Computed values

film of amorphous Ga$_{2}$O$_{3}$ on InP
functional: r²SCAN with hybrid band edges
remark: a learned potential made the glass; this method failed its lab check
conduction-band offset (insulator minus the semiconductor): 0.389 eV
valence-band offset (semiconductor minus the insulator): 2.968 eV

film of amorphous Si$_{0.9}$La$_{0.1}$O$_{1.42}$N$_{0.35}$ on 4H-SiC
functional: r²SCAN with hybrid band edges
remark: a learned potential made the glass; this method failed a lab check: barrier for electrons
conduction-band offset (insulator minus the semiconductor): 2.343 eV

Cu/InAlP$_{2}$(110) Schottky junction
functional: r²SCAN with HSE06 band edges
remark: this method failed a lab check: a barrier's change between two contacts on one III–V crystal; this method failed a lab check: a barrier's change between two nitrides or other such compounds on Si or Ge
n-type SBH: 1.11 eV
p-type SBH: 1.12 eV

monolayer ZrS3 on IrTe2
functional: r²SCAN+rVV10 with HSE06 band edges
remark: this method failed a lab check: a barrier's change between two contacts, against spectra
n-type SBH: 0.406 eV
p-type SBH: 1.618 eV

Pm(0001)/Ba$_{2}$Bi$_{2}$O$_{5}$(100) interface
functional: r²SCAN+rVV10 with HSE06 band edges
remark: this method failed a lab check: a barrier's change between two metals on one substrate; 4f levels left out
n-type SBH: 0.51 eV
p-type SBH: 2.22 eV

monolayer InSe on RuAl(110)
functional: r²SCAN+rVV10 with HSE06 band edges
remark: the sheet didn't stay whole; this method failed a lab check: a barrier's change between two contacts, against spectra
n-type SBH: 0.963 eV
p-type SBH: 1.449 eV

PtAl(100)/CaO(100) interface
functional: r²SCAN+rVV10 with HSE06 band edges
remark: this method failed a lab check: a barrier's change between two metals on one substrate
n-type SBH: 1.66 eV
p-type SBH: 3.65 eV

TaN(10-10) (P-62m)/BaZnO$_{2}$(0001) interface
functional: r²SCAN+rVV10 with HSE06 band edges
remark: this method failed a lab check: a barrier's change between two metals on one substrate
n-type SBH: 0.54 eV
p-type SBH: 3.44 eV

TiAl/ZnTe(001) Schottky junction
functional: r²SCAN with HSE06 band edges
remark: this method failed a lab check: a barrier's change between two contacts on one III–V crystal; this method failed a lab check: a barrier's change between two nitrides or other such compounds on Si or Ge
n-type SBH: 1.30 eV
p-type SBH: 0.66 eV

Cd(0001)/ScPtSb(110) interface
functional: r²SCAN+rVV10 with HSE06 band edges
remark: this method failed a lab check: a barrier's change between two metals on one substrate
n-type SBH: 0.80 eV
p-type SBH: -0.02 eV

Ti$_{3}$AlC$_{2}$/AlGaN$_{2}$(0001) Schottky junction
functional: r²SCAN with HSE06 band edges
remark: this method failed its lab check
n-type SBH: 1.88 eV
p-type SBH: 2.30 eV

NbIr$_{3}$(111)/CaMg$_{2}$Bi$_{2}$(0001) interface
functional: r²SCAN+rVV10 with HSE06 band edges
remark: this method failed a lab check: a barrier's change between two metals on one substrate
n-type SBH: 0.21 eV